First-principles data

Within harmonic transition-state theory on rev-vdW-DF2, the reaction cyclo[CH2CH2CH2CH2CH2CH2]* → cyclo[CH2CH2CH2CH2CH2CH]* + H* on Mo/N-terminated β-Mo2N(001) (remark: this method missed its lab check on barriers) is found to have a log₁₀ of the forward rate constant k_f (s⁻¹) at 200 °C of 5.9, a log₁₀ of the forward rate constant k_f (s⁻¹) at 300 °C of 7.0, a log₁₀ of the forward rate constant k_f (s⁻¹) at 400 °C of 7.7, a common logarithm of the rate constant of the back reaction in s⁻¹ per site, at 300 °C and unit coverages of 5.4 and a log10 of the reaction probability per incident gas molecule at 300 °C of -2.6. Within harmonic transition-state theory on RPBE//rev-vdW-DF2, the reaction Ta((CH3)3CN)(N(CH3)2)3* → Ta(N(CH3)2)3* + (CH3)3CN* on Al-terminated Al3Ta(110) (remark: the reactant is unbound in this method, so this means little) is found to have a log₁₀ of the forward rate constant k_f (s⁻¹) at 200 °C of -3.8, a log₁₀ of the forward rate constant k_f (s⁻¹) at 300 °C of -0.9 and a log₁₀ of the forward rate constant k_f (s⁻¹) at 400 °C of 1.1. Within harmonic transition-state theory on r2SCAN+rVV10//rev-vdW-DF2, the decomposition of surface-bound CH₃CH(CH₃)OH to surface-bound CH₃CH(CH₃)O and hydrogen adatom on Ni(111) (remark: the same calculation in rev-vdW-DF2 missed its lab check on barriers) is found to have a log₁₀ of the forward rate constant k_f (s⁻¹) at 200 °C of 6.9, a log₁₀ of the forward rate constant k_f (s⁻¹) at 300 °C of 8.0, a log₁₀ of the forward rate constant k_f (s⁻¹) at 400 °C of 8.8, a common logarithm of the rate constant of the back reaction in s⁻¹ per site, at 300 °C and unit coverages of -0.2 and a log10 of the reaction probability per incident gas molecule at 300 °C of -1.1. the reaction hfac* → CHC(CF3)O* + CF3CO* on Ir(111) (hfac: hexafluoroacetylacetonate) was studied in harmonic transition-state theory on RPBE//rev-vdW-DF2, where its log₁₀ of the forward rate constant k_f (s⁻¹) at 200 °C equals 12.4, its log₁₀ of the forward rate constant k_f (s⁻¹) at 300 °C equals 12.6, its log₁₀ of the forward rate constant k_f (s⁻¹) at 400 °C equals 12.7 and its common logarithm of the rate constant of the back reaction in s⁻¹ per site, at 300 °C and unit coverages equals 2.6. Within harmonic transition-state theory on RPBE//rev-vdW-DF2, the reaction CHC(C)CHCHC* → CHCHC* + CHCC* on Si-terminated NiSi2(111) (remark: the surface itself rearranges) is found to have a log₁₀ of the forward rate constant k_f (s⁻¹) at 200 °C of 2.0, a log₁₀ of the forward rate constant k_f (s⁻¹) at 300 °C of 3.9, a log₁₀ of the forward rate constant k_f (s⁻¹) at 400 °C of 5.3 and a common logarithm of the rate constant of the back reaction in s⁻¹ per site, at 300 °C and unit coverages of 5.9. the reaction SiHI* → SiH* + I* on Mo/Si-terminated tetragonal MoSi2(110) was studied in harmonic transition-state theory on optB88-vdW//rev-vdW-DF2 (remark: the same calculation in rev-vdW-DF2 missed its lab check on barriers; the saddle is mainly another motion than the bond's breaking), where its log₁₀ of the forward rate constant k_f (s⁻¹) at 200 °C equals 10.3, its log₁₀ of the forward rate constant k_f (s⁻¹) at 300 °C equals 10.7, its log₁₀ of the forward rate constant k_f (s⁻¹) at 400 °C equals 10.9 and its common logarithm of the rate constant of the back reaction in s⁻¹ per site, at 300 °C and unit coverages equals 6.5. Within harmonic transition-state theory on r2SCAN+rVV10//rev-vdW-DF2, the surface step NH₃* + Cl* → NH₂* + HCl* on the (211) face of rhodium (remark: the same calculation in rev-vdW-DF2 missed its lab check on barriers; only an estimate, as no saddle converged; the slab's lower magnetic state isn't used; a reactant or product has no intact minimum) is found to have a base-10 logarithm of the per-site forward rate constant in s⁻¹ at 200 °C and unit coverages of -6.8, a base-10 logarithm of the per-site forward rate constant in s⁻¹ at 300 °C and unit coverages of -3.6 and a base-10 logarithm of the per-site forward rate constant in s⁻¹ at 400 °C and unit coverages of -1.3. the reaction Mo(PhMe)2* + O* → Mo(PhMe)* + cyclo[C(CH3)(O)CHCHCHCHCH]* on Mo(110) was studied in harmonic transition-state theory on rev-vdW-DF2 (remark: this method missed its lab check on barriers; the path may rise further; only an estimate, as no saddle converged), where its base-10 logarithm of the per-site forward rate constant in s⁻¹ at 200 °C and unit coverages equals -0.6, its base-10 logarithm of the per-site forward rate constant in s⁻¹ at 300 °C and unit coverages equals 1.5, its base-10 logarithm of the per-site forward rate constant in s⁻¹ at 400 °C and unit coverages equals 3.0 and its common logarithm of the rate constant of the back reaction in s⁻¹ per site, at 300 °C and unit coverages equals -10.9. the reaction AlH(CH3)2Br* → AlH(CH3)2* + Br* on Al-terminated Al3Ti(110) was studied in harmonic transition-state theory on RPBE//rev-vdW-DF2, where its log₁₀ of the forward rate constant k_f (s⁻¹) at 200 °C equals 11.4, its log₁₀ of the forward rate constant k_f (s⁻¹) at 300 °C equals 11.7, its log₁₀ of the forward rate constant k_f (s⁻¹) at 400 °C equals 11.9 and its common logarithm of the rate constant of the back reaction in s⁻¹ per site, at 300 °C and unit coverages equals 10.1. Within harmonic transition-state theory on r2SCAN+rVV10//rev-vdW-DF2, the reaction Al(iPr-amd)I* → Al(iPr-amd)* + I* on Al-terminated θ-CuAl2(001) (iPr-amd: N,N'-diisopropylacetamidinate) (remark: the same calculation in rev-vdW-DF2 missed its lab check on barriers) is found to have a log₁₀ of the forward rate constant k_f (s⁻¹) at 200 °C of 10.0, a log₁₀ of the forward rate constant k_f (s⁻¹) at 300 °C of 10.4, a log₁₀ of the forward rate constant k_f (s⁻¹) at 400 °C of 10.8 and a common logarithm of the rate constant of the back reaction in s⁻¹ per site, at 300 °C and unit coverages of 9.4. Within harmonic transition-state theory on r2SCAN+rVV10//rev-vdW-DF2, SiHCl* → SiCl* + H* on the Ni/Si-terminated NiSi(010) surface (lattice parameters b < a < c) (remark: the same calculation in rev-vdW-DF2 missed its lab check on barriers; the saddle has no imaginary mode on a rigid slab) is found to have a log₁₀ of the forward rate constant k_f (s⁻¹) at 200 °C of 8.6, a log₁₀ of the forward rate constant k_f (s⁻¹) at 300 °C of 9.3, a log₁₀ of the forward rate constant k_f (s⁻¹) at 400 °C of 9.9 and a common logarithm of the rate constant of the back reaction in s⁻¹ per site, at 300 °C and unit coverages of 6.8. SiF₃I* ⟶ SiF₂I* + F* at the Ni-terminated (100) facet of δ-phase Ni₂Si (lattice constants b < a < c) was studied in harmonic transition-state theory on RPBE//rev-vdW-DF2 (remark: DFT didn't follow the whole path), where its log₁₀ of the forward rate constant k_f (s⁻¹) at 200 °C equals 1.9, its log₁₀ of the forward rate constant k_f (s⁻¹) at 300 °C equals 3.7, its log₁₀ of the forward rate constant k_f (s⁻¹) at 400 °C equals 5.0 and its log10 of the reaction probability per incident gas molecule at 300 °C equals -12.2. the reaction Ru(C6H6)(chd)* → Ru(chd)* + C6H6* on Ru(0001) precovered with 10.1 H per nm² (1.59 nm² cell, chd: 1,3-cyclohexadiene) was studied in harmonic transition-state theory on RPBE//rev-vdW-DF2 (remark: the search may have missed a lower arrangement of the layer; the path may rise further; only an estimate, as no saddle converged; may be too fast, as any rise to the separated fragments isn't counted; the reactant is unbound in this method, so this means little), where its log₁₀ of the forward rate constant k_f (s⁻¹) at 200 °C equals 1.7, its log₁₀ of the forward rate constant k_f (s⁻¹) at 300 °C equals 3.5 and its log₁₀ of the forward rate constant k_f (s⁻¹) at 400 °C equals 4.7. Within harmonic transition-state theory on optB88-vdW//rev-vdW-DF2, the reaction Ti(CH3CH(CH3)O)(NH2)* → Ti(CH3CH(CH3)O)* + NH2* on N/Ti-terminated TiN(100) (remark: the same calculation in rev-vdW-DF2 missed its lab check on barriers) is found to have a log₁₀ of the forward rate constant k_f (s⁻¹) at 200 °C of -9.8, a log₁₀ of the forward rate constant k_f (s⁻¹) at 300 °C of -5.9, a log₁₀ of the forward rate constant k_f (s⁻¹) at 400 °C of -3.1 and a common logarithm of the rate constant of the back reaction in s⁻¹ per site, at 300 °C and unit coverages of 10.5. the reaction star-C4* → CCC* + C* on Al-terminated γ-TiAl(110) (star-C4: three bare carbon atoms around a fourth) was studied in harmonic transition-state theory on rev-vdW-DF2 (remark: this method missed its lab check on barriers), where its log₁₀ of the forward rate constant k_f (s⁻¹) at 200 °C equals 1.9, its log₁₀ of the forward rate constant k_f (s⁻¹) at 300 °C equals 3.9, its log₁₀ of the forward rate constant k_f (s⁻¹) at 400 °C equals 5.3 and its common logarithm of the rate constant of the back reaction in s⁻¹ per site, at 300 °C and unit coverages equals -0.4. Within harmonic transition-state theory on rev-vdW-DF2, the CHCC* fragmentation step giving CH* + C2* on an Co(0001) slab (remark: this method missed its lab check on barriers) is found to have a log₁₀ of the forward rate constant k_f (s⁻¹) at 200 °C of 1.6, a log₁₀ of the forward rate constant k_f (s⁻¹) at 300 °C of 3.6, a log₁₀ of the forward rate constant k_f (s⁻¹) at 400 °C of 4.9 and a common logarithm of the rate constant of the back reaction in s⁻¹ per site, at 300 °C and unit coverages of 4.8. Within harmonic transition-state theory on r2SCAN+rVV10//rev-vdW-DF2, SiCl₃F(a) → SiCl₂F(a) + Cl(a) on the Si-terminated (112) face of the tetragonal polymorph of WSi₂ (remark: the same calculation in rev-vdW-DF2 missed its lab check on barriers; DFT didn't follow the whole path; the saddle is mainly another motion than the bond's breaking) is found to have a log₁₀ of the forward rate constant k_f (s⁻¹) at 200 °C of 7.7, a log₁₀ of the forward rate constant k_f (s⁻¹) at 300 °C of 8.5, a log₁₀ of the forward rate constant k_f (s⁻¹) at 400 °C of 9.0, a common logarithm of the rate constant of the back reaction in s⁻¹ per site, at 300 °C and unit coverages of -4.8 and a log10 of the reaction probability per incident gas molecule at 300 °C of -4.4. Within harmonic transition-state theory on rev-vdW-DF2, the Ta(CH₃)₃Cl₂* + SiH₃* → Ta(CH₃)₃Cl* + SiH₃Cl* step on the (101̄2) surface of TaSi₂ with Si termination (remark: this method missed its lab check on barriers; further bonds break past the saddle) is found to have a base-10 logarithm of the per-site forward rate constant in s⁻¹ at 200 °C and unit coverages of -1.1, a base-10 logarithm of the per-site forward rate constant in s⁻¹ at 300 °C and unit coverages of 1.5, a base-10 logarithm of the per-site forward rate constant in s⁻¹ at 400 °C and unit coverages of 3.3 and a common logarithm of the rate constant of the back reaction in s⁻¹ per site, at 300 °C and unit coverages of 2.2. Rh(CH₂CHCH₂)₂(CH₂CHCH)* → Rh(CH₂CHCH₂)₂* + CH₂CHCH* on Si-terminated RhSi(011) (MnP-type, b < a < c) was studied in harmonic transition-state theory on RPBE//rev-vdW-DF2 (remark: the saddle has no imaginary mode on a rigid slab; the barrier may be too low, as DFT didn't follow the whole path), where its log₁₀ of the forward rate constant k_f (s⁻¹) at 200 °C equals 8.7, its log₁₀ of the forward rate constant k_f (s⁻¹) at 300 °C equals 9.5, its log₁₀ of the forward rate constant k_f (s⁻¹) at 400 °C equals 10.1 and its common logarithm of the rate constant of the back reaction in s⁻¹ per site, at 300 °C and unit coverages equals 0.6. Within harmonic transition-state theory on RPBE//rev-vdW-DF2, the reaction SiF3* → SiF2* + F* on Ru/Si-terminated CsCl-type RuSi(110) is found to have a log₁₀ of the forward rate constant k_f (s⁻¹) at 200 °C of 3.2, a log₁₀ of the forward rate constant k_f (s⁻¹) at 300 °C of 4.9, a log₁₀ of the forward rate constant k_f (s⁻¹) at 400 °C of 6.0 and a common logarithm of the rate constant of the back reaction in s⁻¹ per site, at 300 °C and unit coverages of 10.2. Within harmonic transition-state theory on RPBE//rev-vdW-DF2, the elementary step Al(CH₃CH(CH₂)CH₃)3* + ScI₃* → Al(CH₃CH(CH₂)CH₃)3I* + ScI₂* on Al₃Sc(111) with mixed Al/Sc termination (remark: no saddle, and the path may rise further) is found to have a base-10 logarithm of the per-site forward rate constant in s⁻¹ at 200 °C and unit coverages of 2.9, a base-10 logarithm of the per-site forward rate constant in s⁻¹ at 300 °C and unit coverages of 4.5 and a base-10 logarithm of the per-site forward rate constant in s⁻¹ at 400 °C and unit coverages of 5.6. Within harmonic transition-state theory on r2SCAN+rVV10//rev-vdW-DF2, the reaction SiBr* + H* → HBr* + Si* on Si-terminated C49-TiSi2(021) (axes a < c < b) (remark: the same calculation in rev-vdW-DF2 missed its lab check on barriers) is found to have a base-10 logarithm of the per-site forward rate constant in s⁻¹ at 200 °C and unit coverages of -5.1, a base-10 logarithm of the per-site forward rate constant in s⁻¹ at 300 °C and unit coverages of -1.9, a base-10 logarithm of the per-site forward rate constant in s⁻¹ at 400 °C and unit coverages of 0.3 and a common logarithm of the rate constant of the back reaction in s⁻¹ per site, at 300 °C and unit coverages of 11.6. the reaction Al(EtCp)* → Al* + (EtCp)* on Al/Co-terminated CoAl(110) was studied in harmonic transition-state theory on rev-vdW-DF2 (remark: this method missed its lab check on barriers; DFT didn't follow the whole path), where its log₁₀ of the forward rate constant k_f (s⁻¹) at 200 °C equals 3.0, its log₁₀ of the forward rate constant k_f (s⁻¹) at 300 °C equals 4.6, its log₁₀ of the forward rate constant k_f (s⁻¹) at 400 °C equals 5.8, its common logarithm of the rate constant of the back reaction in s⁻¹ per site, at 300 °C and unit coverages equals 8.0 and its log10 of the reaction probability per incident gas molecule at 300 °C equals 0.0. Within harmonic transition-state theory on RPBE//rev-vdW-DF2, the reaction CoH(PF3)4* → CoH(PF3)3* + PF3* on Co/Si-terminated CoSi(100) (remark: only an estimate, as no saddle converged; the reactant is unbound in this method, so this means little) is found to have a log₁₀ of the forward rate constant k_f (s⁻¹) at 200 °C of 0.5, a log₁₀ of the forward rate constant k_f (s⁻¹) at 300 °C of 2.4 and a log₁₀ of the forward rate constant k_f (s⁻¹) at 400 °C of 3.7. Within harmonic transition-state theory on optB88-vdW//rev-vdW-DF2, Al(N(CH₃)₂)2Cl* decomposition to Al(N(CH₃)₂)Cl* and N(CH₃)₂* on the Al-terminated (100) surface of RuAl (remark: the same calculation in rev-vdW-DF2 missed its lab check on barriers) is found to have a log₁₀ of the forward rate constant k_f (s⁻¹) at 200 °C of 3.5, a log₁₀ of the forward rate constant k_f (s⁻¹) at 300 °C of 5.3, a log₁₀ of the forward rate constant k_f (s⁻¹) at 400 °C of 6.5, a common logarithm of the rate constant of the back reaction in s⁻¹ per site, at 300 °C and unit coverages of 11.6 and a log10 of the reaction probability per incident gas molecule at 300 °C of 0.0. Within harmonic transition-state theory on RPBE//rev-vdW-DF2, the decomposition of surface-bound CH₂C(O)CHNCH₂O to surface-bound CH₂NCHC(CH₂)O and oxygen adatom on Cu(111) is found to have a log₁₀ of the forward rate constant k_f (s⁻¹) at 200 °C of 0.9, a log₁₀ of the forward rate constant k_f (s⁻¹) at 300 °C of 2.9, a log₁₀ of the forward rate constant k_f (s⁻¹) at 400 °C of 4.3 and a common logarithm of the rate constant of the back reaction in s⁻¹ per site, at 300 °C and unit coverages of 10.5. Within harmonic transition-state theory on r2SCAN+rVV10//rev-vdW-DF2, the reaction CN* → C* + N* on Si-terminated TiSi(210) (axes b < c < a) (remark: the same calculation in rev-vdW-DF2 missed its lab check on barriers) is found to have a log₁₀ of the forward rate constant k_f (s⁻¹) at 200 °C of -3.8, a log₁₀ of the forward rate constant k_f (s⁻¹) at 300 °C of -0.8 and a log₁₀ of the forward rate constant k_f (s⁻¹) at 400 °C of 1.2. Within harmonic transition-state theory on optB88-vdW//rev-vdW-DF2, Ta(NH₃)Cl₂(ads) → TaCl₂(ads) + NH₃(ads) on ε-TaN(101̄1) (N termination) (remark: the same calculation in rev-vdW-DF2 missed its lab check on barriers; the barrier may be too low, as DFT didn't follow the whole path) is found to have a log₁₀ of the forward rate constant k_f (s⁻¹) at 200 °C of 8.1, a log₁₀ of the forward rate constant k_f (s⁻¹) at 300 °C of 8.9, a log₁₀ of the forward rate constant k_f (s⁻¹) at 400 °C of 9.4 and a common logarithm of the rate constant of the back reaction in s⁻¹ per site, at 300 °C and unit coverages of 4.2. the CH₃NH₂* fragmentation step giving CH₃* + NH₂* on an W(110) slab was studied in harmonic transition-state theory on rev-vdW-DF2 (remark: this method missed its lab check on barriers; only an estimate, as no saddle converged), where its log₁₀ of the forward rate constant k_f (s⁻¹) at 200 °C equals 1.0, its log₁₀ of the forward rate constant k_f (s⁻¹) at 300 °C equals 2.8, its log₁₀ of the forward rate constant k_f (s⁻¹) at 400 °C equals 4.2, its common logarithm of the rate constant of the back reaction in s⁻¹ per site, at 300 °C and unit coverages equals -8.8 and its log10 of the reaction probability per incident gas molecule at 300 °C equals -2.2. the reaction Zr(cyclo[CCHCHCHCH])* → Zr* + cyclo[CCHCHCHCH]* on Si-terminated ZrSi2(021) (axes c < a < b) was studied in harmonic transition-state theory on rev-vdW-DF2 (remark: this method missed its lab check on barriers), where its log₁₀ of the forward rate constant k_f (s⁻¹) at 200 °C equals -11.2, its log₁₀ of the forward rate constant k_f (s⁻¹) at 300 °C equals -6.9, its log₁₀ of the forward rate constant k_f (s⁻¹) at 400 °C equals -3.8 and its common logarithm of the rate constant of the back reaction in s⁻¹ per site, at 300 °C and unit coverages equals 2.3. the reaction cyclo[CCHCHCHCH]* → cyclo[CCCHCHCH]* + H* on Si-terminated PtSi(011) (axes b < a < c) was studied in harmonic transition-state theory on rev-vdW-DF2 (remark: this method missed its lab check on barriers), where its log₁₀ of the forward rate constant k_f (s⁻¹) at 200 °C equals 0.5, its log₁₀ of the forward rate constant k_f (s⁻¹) at 300 °C equals 2.7, its log₁₀ of the forward rate constant k_f (s⁻¹) at 400 °C equals 4.2 and its common logarithm of the rate constant of the back reaction in s⁻¹ per site, at 300 °C and unit coverages equals 2.3. Within harmonic transition-state theory on rev-vdW-DF2, the surface reaction cyclo[CCHCH₂CH₂CHCHCHCH](ads) → cyclo[CCHCH₂CHCHCHCHCH](ads) + H(ads) on IrSi(011) (Si termination, b < a < c setting) (remark: this method missed its lab check on barriers) is found to have a log₁₀ of the forward rate constant k_f (s⁻¹) at 200 °C of 3.1, a log₁₀ of the forward rate constant k_f (s⁻¹) at 300 °C of 5.0, a log₁₀ of the forward rate constant k_f (s⁻¹) at 400 °C of 6.3 and a common logarithm of the rate constant of the back reaction in s⁻¹ per site, at 300 °C and unit coverages of 4.7.